## alpha-alumina in R-3c, Al vacancy, charge +1, spin 1, about C1 symmetry, nucleus: O with 1 O at 1.48 Å and 2 Al at 1.99 to 2.10 Å, 2.7 Å from the atom with the most spin
HSE06 hybrid DFT results
remark: the state is in doubt
¹⁷O A_iso: -4.30 MHz
anisotropic part b of the ¹⁷O hyperfine interaction (A∥ = a_iso + 2b): -3.11 MHz
¹⁷O quadrupolar coupling constant CQ: -20.8 MHz
EFG asymmetry parameter η: 0.22
net spin within the atom's Voronoi cell: 0.033 electrons
site-projected net spin of s character (PAW sphere): 0.001 electrons

## monoclinic ZrO2 in P21/c, interstitial H, charge 0, spin 1/2, about C1 symmetry, nucleus: O with 4 Zr at 2.15 to 2.24 Å, 2.2 Å from the atom with the most spin
PBEsol on HSE06 geometries results
remark: this charge is never the stable one
¹⁷O A_iso: 0.60 MHz
anisotropic part b of the ¹⁷O hyperfine interaction (A∥ = a_iso + 2b): -2.40 MHz
¹⁷O quadrupolar coupling constant CQ: -0.66 MHz
net spin within the atom's Voronoi cell: 0.031 electrons

## InGaZnO4 (IGZO) in P2/m, substitutional Al on the Zn site adjacent to substitutional N on the O site, Ga and Zn ordered in rows, charge +1, spin 1/2, on the O site with 2 Ga and 2 Zn at a mean 2.03 Å, about Cs symmetry, nucleus: O with 2 Ga at 1.89 to 2.17 Å and 2 Zn at 1.96 to 1.99 Å, 2.81 Å from the atom with the most spin, mean of 2 alike
DD-PBE0 on HSE06 geometries results
¹⁷O A_iso: -11.0 MHz
anisotropic part b of the ¹⁷O hyperfine interaction (A∥ = a_iso + 2b): -5.18 MHz
net spin within the atom's Voronoi cell: 0.027 electrons

## α-quartz silica in P3221, substitutional C on the O site adjacent to substitutional Ge on the Si site, charge -1, spin 1/2, about C1 symmetry, nucleus: O with 2 Si at 1.60 to 1.65 Å, 2.81 Å from the atom with the most spin
PBEsol on HSE06 geometries results
¹⁷O A_iso: -6.46 MHz
anisotropic part b of the ¹⁷O hyperfine interaction (A∥ = a_iso + 2b): -5.76 MHz
¹⁷O quadrupolar coupling constant CQ: -4.74 MHz
net spin within the atom's Voronoi cell: 0.035 electrons

## bixbyite indium oxide in Ia-3, substitutional Si on the In site adjacent to a native O interstitial, charge +2, spin 1/2, on the In site with 6 O at a mean 2.19 Å, about C1 symmetry, nucleus: O with 1 Si at 1.77 Å and 2 In at 2.21 to 2.25 Å, 2.36 Å from the atom with the most spin
r2SCAN on HSE06 geometries results
remark: in a test radical the isotropic part was over 25% off the all-electron value
¹⁷O A_iso: -18.5 MHz
anisotropic part b of the ¹⁷O hyperfine interaction (A∥ = a_iso + 2b): -17.2 MHz

## ordered Hf0.5Zr0.5O2 in Pc, substitutional La on the Zr site, polar orthorhombic phase, Hf and Zr in alternate (001) planes, charge +1, spin 1, about C1 symmetry, nucleus: O with 2 Zr at 2.15 to 2.22 Å, 1 Hf at 2.23 Å and 1 O at 2.31 Å, with the most spin
DD-PBE0 on HSE06 geometries results
remark: a lower, rearranged state exists; the defect's images may have set the spin's place
¹⁷O A_iso: -25.4 MHz
anisotropic part b of the ¹⁷O hyperfine interaction (A∥ = a_iso + 2b): -45.9 MHz
¹⁷O quadrupolar coupling constant CQ: -9.08 MHz
net spin within the atom's Voronoi cell: 0.581 electrons

## monoclinic hafnium oxide in P21/c, H at an interstitial site, charge 0, spin 1/2, about C1 symmetry, nucleus: O with 4 Hf at 2.12 to 2.25 Å and 1 H at 2.20 Å, 2.2 Å from the atom with the most spin
DD-PBE0 on HSE06 geometries results
remark: this charge is never the stable one
¹⁷O A_iso: -31.0 MHz
anisotropic part b of the ¹⁷O hyperfine interaction (A∥ = a_iso + 2b): -8.13 MHz
¹⁷O quadrupolar coupling constant CQ: -0.71 MHz
net spin within the atom's Voronoi cell: 0.048 electrons

## wurtzite ZnO in P63mc, N on O's site next to N on O's site, charge -1, spin 1/2, about Cs symmetry, nucleus: O with 4 Zn at 1.97 to 2.00 Å, 3.25 Å from the atom with the most spin, mean of 2 alike
DD-PBE0 on HSE06 geometries results
¹⁷O A_iso: -3.58 MHz
anisotropic part b of the ¹⁷O hyperfine interaction (A∥ = a_iso + 2b): -2.63 MHz
¹⁷O quadrupolar coupling constant CQ: 0.18 MHz
net spin within the atom's Voronoi cell: 0.014 electrons

## alpha-quartz germanium dioxide, O vacancy adjacent to H at an interstitial site, charge 0, spin 1/2, about C1 symmetry, nucleus: O with 2 Ge at 1.74 to 1.79 Å, 4.25 Å from the atom with the most spin
HSE06 hybrid DFT results
remark: this charge is never the stable one
¹⁷O A_iso: -55.5 MHz
anisotropic part b of the ¹⁷O hyperfine interaction (A∥ = a_iso + 2b): -11.3 MHz
¹⁷O quadrupolar coupling constant CQ: -6.53 MHz
EFG asymmetry parameter η: 0.59
net spin within the atom's Voronoi cell: 0.066 electrons
site-projected net spin of s character (PAW sphere): 0.006 electrons